According to DFT (PBEsol), LuCo2 (I41/amd) has an average distance from Lu to its 16 nearest neighbors of 2.913 Å.